compound  space group  method  result
MoRu2IrAl2  I4mm  PBEsol  density of states within about 0.4 eV of the Fermi level 0.475 states/eV per atom; shear modulus (Hill average) 134.5 GPa; Young's modulus (Hill average) 343.7 GPa; highest zone-centre vibration of the computed cell 394.4 cm⁻¹; Poisson's ratio (Hill average) 0.278; longitudinal speed of sound in a polycrystal 6.283 km/s
W4RhAl5  P4/m  HSE06  density of states within about 0.2 eV of the Fermi level 0.453 states/eV per atom